DFT results

low-density a-InGaZnO4 (ρ = 5.53 g/cm³), Zn atom (bonded to 5 O; 3.16 Å from the defect) at an O vacancy (charge 0; the missing O was bonded to 2 In and 1 Ga; nearest metals In at 1.5 Å, Ga at 1.7 Å, In at 2.5 Å, Zn at 3.2 Å and In at 3.5 Å); LAK on r2SCAN geometries (remark: such values missed their lab check; a learned potential made the glass; the sign means little, as η is near 1); quadrupole coupling C_Q of ⁶⁷Zn 18.9 MHz